{"formula": "gaseous NbF5(thf)", "case": "name: pentafluoro(tetrahydrofuran)niobium", "xc": "G0W0@ωB97X-D3(BJ)//ωB97X-D3(BJ)", "remark": "not checked against measurements", "binding energy of occupied level 1 (counted from the highest, with levels of like energy grouped) [eV]": 11.7, "binding energy of occupied level 2 (counted from the highest, with levels of like energy grouped) [eV]": 13.2, "binding energy of occupied level 3 (counted from the highest, with levels of like energy grouped) [eV]": 13.5, "binding energy of occupied level 4 (counted from the highest, with levels of like energy grouped) [eV]": 13.8, "binding energy of occupied level 5 (counted from the highest, with levels of like energy grouped) [eV]": 13.9, "binding energy of occupied level 6 (counted from the highest, with levels of like energy grouped) [eV]": 14.4}
{"formula": "amorphous InGaZnO4 (cooled at 3 K/ps)", "case": "O atom (bonded to 1 In, 1 Ga and 1 Zn; 3.15 Å from the defect) at an O vacancy (charge 0; the missing O was bonded to 1 In, 1 Ga and 1 Zn; nearest metals Ga at 1.6 Å, Zn at 1.6 Å, In at 1.9 Å, Ga at 3.5 Å and Ga at 3.6 Å)", "xc": "LAK on r2SCAN geometries", "remark": "such values missed their lab check; a learned potential made the glass", "quadrupole coupling C_Q of ¹⁷O [MHz]": 3.52}